Simulation summary

formula, space group, method, states at the Fermi level [per eV per atom]
tetragonal Sc₂ZrGa₂, P4/mbm, r²SCAN, 0.82
Nb2V4Co3N3, C2/c, r²SCAN, 0.67
tetragonal CuGa₂, I4/mcm, r²SCAN, 0.34
AcPt2Si2, P4/nmm, r²SCAN, 0.51